DFT (LDA) predicts that monoclinic CsNa₂TaSeS₃ [Cm] (remark: doubtful: it includes the strain energy of another functional's geometry) has a mixing enthalpy with respect to I-42m CsNa₂TaS₄ and I-42m CsNa₂TaSe₄ of -1.879 meV atom⁻¹.